First-principles data

According to r²SCAN, Pb2CGe (P3m1, trigonal) has an electronic density of states near the Fermi level (within about 0.2 eV) of 0.299 states/eV per atom.

At the PW91 level, FeCo2 (I4/mmm, tetragonal) shows an electronic density of states near the Fermi level (within about 0.2 eV) of 0.793 states/eV per atom, a ⟨v_F⟩ of 3.759 10⁵ m/s, a spin polarization around the Fermi energy of -50.92 % and a maximum local spin moment of 2.558 μ_B.

According to PBEsol, SrHg2PAs (P4mm, tetragonal) (remark: doubtful) has an electronic density of states near the Fermi level (within about 0.2 eV) of 0.093 states/eV per atom.

At the vdW-DF level, FeCoSi4 (R-3m, rhombohedral) (+2.4% uniaxial strain along [1-100]) shows an electronic density of states near the Fermi level (within about 0.2 eV) of 0.653 states/eV per atom, a strain-induced change in total energy of 2.511 meV/atom and an axial stress under uniaxial loading (tensile positive) of 2.582 GPa.

At the revTPSS level, Ni3Fe (R-3m, rhombohedral) shows an electronic density of states near the Fermi level (within about 0.2 eV) of 1.078 states/eV per atom, a ⟨v_F⟩ of 2.962 10⁵ m/s, a spin polarization around the Fermi energy of -69.33 % and a maximum local spin moment of 2.524 μ_B. In the lab, Ni3Fe (phase not stated) shows an ordered moment of 2.97 μB (for Fe, ordered alloy, order about 0.9 assumed, neutron diffraction).

According to PBE, ordered Sn0.5Ge0.125Si0.375 (R3m, rhombohedral) (+1% biaxial strain in the (0001) plane, other dimensions held) has an electronic density of states near the Fermi level (within about 0.2 eV) of 0.139 states/eV per atom.

At the PBEsol level, CoAuSi4 (R-3m, rhombohedral) (+1.6% biaxial strain in the (10-10) plane) shows an electronic density of states near the Fermi level (within about 0.2 eV) of 0.381 states/eV per atom.

At the AM05 level, ZrVN2 (P-6m2) (on the lattice of ZrTiN2) shows an electronic density of states near the Fermi level (within about 0.2 eV) of 0.646 states/eV per atom.

At the AM05 level, TiNbAl6 (Cmmm, orthorhombic) shows an electronic density of states near the Fermi level (within about 0.2 eV) of 0.312 states/eV per atom.

At the PBEsol level, MnCoTe (F-43m) shows an electronic density of states near the Fermi level (within about 0.2 eV) of 0.408 states/eV per atom, a ⟨v_F⟩ of 4.710 10⁵ m/s, a spin polarization around the Fermi energy of 100 % and a maximum local spin moment of 3.432 μ_B.

According to r²SCAN, NiSi (Fm-3m) has an electronic density of states near the Fermi level (within about 0.2 eV) of 0.551 states/eV per atom and a ⟨v_F⟩ of 8.403 10⁵ m/s.

According to PBE+D3(BJ), vanadium(IV) sulfide (VS2) (Imma, orthorhombic) has an electronic density of states near the Fermi level (within about 0.2 eV) of 0.345 states/eV per atom, a spin polarization around the Fermi energy of 82.68 % and a maximum local spin moment of 0.935 μ_B.

According to PBEsol, ZrN (P63/mmc) (-1.5% biaxial strain in the (11-20) plane) has an electronic density of states near the Fermi level (within about 0.2 eV) of 0.247 states/eV per atom, a strain-induced change in total energy of 9.892 meV/atom and a mean in-plane stress σ_∥ (positive = tensile) of -9.045 GPa.

At the PBEsol level, Ta2NbMoC4 (C2/m, monoclinic) (+1.5% biaxial strain in the (100) plane) shows an electronic density of states near the Fermi level (within about 0.2 eV) of 0.313 states/eV per atom, a strain-induced change in total energy of 8.334 meV/atom and a mean in-plane stress σ_∥ (positive = tensile) of 8.736 GPa.

According to LDA, PbZnSSe (Amm2, orthorhombic) has an electronic density of states near the Fermi level (within about 0.2 eV) of 0.330 states/eV per atom and a ⟨v_F⟩ of 4.680 10⁵ m/s.

At the LDA level, In3AsSb2 (I4/mmm, tetragonal) (-1.5% biaxial strain in the (001) plane) (remark: doubtful: the k-mesh, or the interpolation on it, may be too coarse) shows an electronic density of states near the Fermi level (within about 0.2 eV) of 0.577 states/eV per atom.

At the SCAN level, TaCrCN (Pmm2, orthorhombic) shows an electronic density of states near the Fermi level (within about 0.2 eV) of 0.186 states/eV per atom and a ⟨v_F⟩ of 3.296 10⁵ m/s.

According to PBE, a 2D sheet of tantalum(IV) sulfide (TaS2) has an electronic density of states near the Fermi level (within about 0.2 eV) of 0.487 states/eV per atom and an average in-plane Young's modulus of the sheet of 96.62 N/m.

At the vdW-DF2 level, ordered Hf0.25Ti0.75 (Imm2, orthorhombic) (-1.2% uniaxial strain along [100]) shows an electronic density of states near the Fermi level (within about 0.2 eV) of 1.144 states/eV per atom, a ⟨v_F⟩ of 2.513 10⁵ m/s, a strain-induced change in total energy of 0.785 meV/atom and an axial stress under uniaxial loading (tensile positive) of -1.302 GPa.

According to r²SCAN, La2Hg (P63/mmc, hexagonal) has an electronic density of states near the Fermi level (within about 0.2 eV) of 1.186 states/eV per atom.

At the PBEsol level, rocksalt scandium monosulphide shows an electronic density of states near the Fermi level (within about 0.2 eV) of 0.505 states/eV per atom and a ⟨v_F⟩ of 7.534 10⁵ m/s.

According to LDA, Co2PtAl (Pmmm) has an electronic density of states near the Fermi level (within about 0.2 eV) of 1.209 states/eV per atom, a ⟨v_F⟩ of 2.281 10⁵ m/s, a spin polarization around the Fermi energy of -54.12 % and a maximum local spin moment of 1.022 μ_B.

According to WC, Zr4C3N (R-3m, rhombohedral) has an electronic density of states near the Fermi level (within about 0.2 eV) of 0.168 states/eV per atom.

According to r²SCAN, TiWTaC3 (P3m1) has an electronic density of states near the Fermi level (within about 0.2 eV) of 0.327 states/eV per atom.